Computed values

## ErSF [P4/nmm], F and S on each other's sites, charge: 0
DFT (r2SCAN) results
formation energy of a close antisite pair: 2.32 eV

## orthorhombic gadolinium nickelate, Gd–Ni antisite pair, charge: 0
r2SCAN+U results
formation energy of a close antisite pair: 3.50 eV

## delafossite CuLaO$_{2}$, Cu–La antisite pair, charge: 0
DFT (r2SCAN) results
remark: ends as another defect, in which an exchanged atom lies far from the site that it was given
formation energy of a close antisite pair: 3.77 eV

## cuprostibite (dicopper antimonide), Cu–Sb antisite pair, charge: 0
DFT (r2SCAN) results
formation energy of a close antisite pair: 1.41 eV

## orthorhombic CaMoO$_{3}$, Ca–Mo antisite pair, charge: 0
r2SCAN+U results
formation energy of a close antisite pair: 2.02 eV

## Mo2SbS2 [P21/m], Mo and Sb on each other's sites, charge: 0
DFT (r2SCAN) results
formation energy of a close antisite pair: 5.46 eV

## CrB-type scandium monosilicide, Sc–Si antisite pair, charge: 0
DFT (r2SCAN) results
remark: ends as another defect, in which an exchanged atom lies far from the site that it was given
formation energy of a close antisite pair: 4.83 eV

## MgZnPdF$_{6}$ (magnesium zinc palladium fluoride) [P$\bar{3}$1c], Mg–Zn antisite pair, charge: 0
DFT (r2SCAN) results
formation energy of a close antisite pair: 0.00 eV